First-principles data

Task: estimate the PBEsol+D3 result for a 2D sheet of Al1 Ga3 S1 Se1 Te2 (remark: doubtful: it includes the strain energy of another functional's geometry).
Answer: ΔE_mix vs. isostructural 2D Ga4Te2SeS and 2D Al4Te2SeS -2.848 meV/atom